Simulation summary

monoclinic Rh₃Se₂ (C2/c, no. 15) was studied in DFT-r2SCAN, where its V/N equals 16.1 Å³ per atom.

rhombohedral Al₃LiCs₂F₁₂ (R-3m, no. 166) was studied in DFT-r2SCAN, where its energy separation between the two highest valence bands equals 0.00 eV.

tetragonal GaSrN (P4/nmm, no. 129) was studied in DFT-r2SCAN, where its real part of the dielectric function at 633 nm equals 1.5 and its ε″(633 nm) equals 5.1.

C32H28Co3N6O10 (P-1) was studied in r²SCAN+rVV10 shifted to the HSE06 gap, where its direct absorption onset at α = 1 μm⁻¹ equals 3.08 eV, its theoretical onset energy in excess of the band gap Eg equals 0.10 eV, its direct absorption onset at α = 10 μm⁻¹ equals 5.68 eV, its direct absorption coefficient at 589 nm equals 0.00 per μm and its ideal PCE at 0.5 μm absorber thickness (direct transitions only) equals 2.8 %.

orthorhombic WTiB (Cmcm, no. 63) was studied in DFT-r2SCAN (remark: metallic, and in good metals electrons carry most of the heat), where its κel at room temperature from the Wiedemann–Franz relation equals 57 W/mK, its bulk-to-shear modulus ratio equals 1.77, its longitudinal elastic wave velocity (vl) equals 6.34 km/s, its shear wave velocity equals 3.60 km/s, its mean sound velocity vm equals 4.00 km/s, its Debye characteristic temperature equals 516 K and its κL,min equals 1.4 W/mK.

langasite-type Ga₂Ba₃Ge₄O₁₄ was studied in DFT-r2SCAN, where its band-gap shift per unit pressure equals 45.5 meV/GPa, its theoretical volume deformation potential of the band gap aV equals -5.05 eV, its theoretical slope of the minimum direct gap vs. ln(V/V0) equals -5.00 eV and its incompressibility K equals 111 GPa.

RuPd2Pt (P4mm) was studied in DFT-r2SCAN, where its interband imaginary permittivity ε″ at 3 eV equals 13 and its interband imaginary permittivity ε″ at 5 eV equals 4.6.

tetragonal ZnBaSe₂ (P4₂/m, no. 84) was studied in r²SCAN+rVV10, where its theoretical Eg (direct) equals 2.38 eV.

Within r²SCAN shifted to the HSE06 gap, orthorhombic ZrLiCsS₃ (Cmcm, no. 63) is found to have a theoretical onset energy in excess of the band gap Eg of 0.28 eV, a direct absorption onset at α = 10 μm⁻¹ of 2.84 eV, a direct absorption coefficient at 589 nm of 0.00 per μm and an ideal PCE at 0.5 μm absorber thickness (direct transitions only) of 11.2 %.

Within DFT-r2SCAN, Sc6FeGa2 (P-62m) is found to have an interband imaginary permittivity ε″ at 0.5 eV of 44, an interband imaginary permittivity ε″ at 0.75 eV of 44, an interband imaginary permittivity ε″ at 1 eV of 45, an interband imaginary permittivity ε″ at 1.25 eV of 24, an interband imaginary permittivity ε″ at 1.5 eV of 19 and an interband imaginary permittivity ε″ at 2 eV of 13.

Within r²SCAN+rVV10, KCuSeBr6 (C2) is found to have a V/N of 31.0 Å³ per atom.

Within DFT-r2SCAN, monoclinic CrAcO₄Br (C2/m, no. 12) is found to have a density of states effective mass for electrons of 17 m_0, an effective density of states in the conduction band at room temperature of 1.7e+21 cm⁻³, a splitting between the lowest and second-lowest conduction bands of 0.00 eV, an effective mass of a hole (m*h) of 1.4 m_0, a hole DOS mass mdh of 8.3 m_0 and a valence band effective density of states Nv at room temperature of 5.9e+20 cm⁻³.

Within DFT-r2SCAN, orthorhombic Sn₄Sr₃ (Immm, no. 71) is found to have a DOS at EF of 0.42 per eV per atom.

Within DFT-r2SCAN, triclinic Li₈Be₅B₆O₁₈ (P-1, no. 2) is found to have a heat of formation of -2.65 eV/atom.

monoclinic ordered AgTe₀.₅Se₀.₅S (Cc, no. 9) was studied in r²SCAN+rVV10, where its centroid of the occupied Se 4p PDOS (E_VBM = 0) equals -2.71 eV, its number of electrons in occupied 3p states per S atom equals 4.7 and its centroid of the occupied S 3p PDOS (E_VBM = 0) equals -3.23 eV.

Within DFT-r2SCAN, Sc12Fe6Sn (Im-3) is found to have an EFG tensor eigenvalue Vzz for Sn of 0.00 ×10²¹ V/m².

Within DFT-r2SCAN, orthorhombic CrSr₂N₃ (Cmcm, no. 63) is found to have a number of electrons in occupied 3d states per Cr atom of 4.4, a Cr 3d-band center vs. EF (occupied states) of -4.64 eV, a number of electrons in occupied 2p states per N atom of 4.3 and a N 2p-band center vs. EF (occupied states) of -4.01 eV.

monoclinic CoFe₃ (P2/m, no. 10) was studied in DFT-r2SCAN, where its DOS at EF equals 0.33 per eV per atom.

triclinic Ni₂Sr₁₃ (P-1, no. 2) was studied in DFT-r2SCAN, where its elastic tensor component C24 equals -0.7 GPa, its elastic tensor component C25 equals 1.5 GPa, its elastic tensor component C26 equals 3.1 GPa, its elastic tensor component C34 equals -0.1 GPa, its elastic tensor component C35 equals -3.4 GPa and its elastic tensor component C36 equals -1.2 GPa.

Hf2Fe5SiB2 (P4/mbm) was studied in DFT-r2SCAN, where its distance between the nearest iron and boron atoms equals 2.11 angstrom, its distance between the nearest iron and silicon atoms equals 2.47 angstrom and its distance between the nearest hafnium and boron atoms equals 2.47 angstrom.

tetragonal Th₄Si₂AsSe (I4/mmm, no. 139) was studied in r²SCAN+rVV10, where its number of electrons in occupied 4s states per As atom equals 1.4, its As 4s-band center vs. EF (occupied states) equals -10.98 eV, its number of electrons in occupied 4p states per As atom equals 3.6, its As 4p-band center vs. EF (occupied states) equals -3.14 eV, its number of electrons in occupied 4p states per Se atom equals 4.3 and its Se 4p-band center vs. EF (occupied states) equals -4.85 eV.

tetragonal In₃AgLa₄ (P4/mmm, no. 123) was studied in DFT-r2SCAN, where its heat of formation equals -0.55 eV/atom.

monoclinic tristrontium uranate (P2₁/c, no. 14) was studied in DFT-r2SCAN, where its shear modulus equals 45.2 GPa, its modulus of elasticity in tension equals 118 GPa, its Poisson ratio equals 0.31, its crystallographic density Dx equals 6.13 g/cm3, its incompressibility K equals 101 GPa and its universal anisotropy equals 0.24.

Within DFT-r2SCAN, hexagonal Zn₃Pd₂La (P6/mmm, no. 191) is found to have a lanthanum 5d density of states at the Fermi energy per eV per lanthanum atom of 1.53, a lanthanum 4f density of states at the Fermi energy per eV per lanthanum atom of 0.11, a palladium 4d density of states at the Fermi energy per eV per palladium atom of 0.28 and a zinc 3d density of states at the Fermi energy per eV per zinc atom of 0.013.